DFT results

DFT-r2SCAN gives the vacancy–aluminum complex (V_{Ga}–Al_{Ga}) in monoclinic InGaZnO4 (indium gallium zinc oxide) [No. 10] (chemically ordered alloy) (remark: Al_Ga–v_Ga can rearrange into a lower defect) a (2-/3-) charge transition level above the VBM of 0.98 eV.
DFT-r2SCAN gives the hydrogen–vacancy complex (H_{i}–V_{O}) in cuprite (dicopper oxide) (remark: the atom fills the vacancy) a (+/-) charge transition level above the VBM of 0.48 eV.